| compound | symmetry | theory | K_0 [GPa] |
|---|---|---|---|
| rhombohedral HgSnCO | R3m | SevenNet-0 (machine-learned potential) | 109 |